Compound; Space group; Method; net magnetization [Bohr magnetons per atom]
Co3Al; Pm-3m; r²SCAN; 1.14